| crystal | space group | case | method | cleaving energy [J m-2] |
|---|---|---|---|---|
| In2Sb4Se4Te5 | Cm | sheet, 2 layers | rVV10 | 0.4 |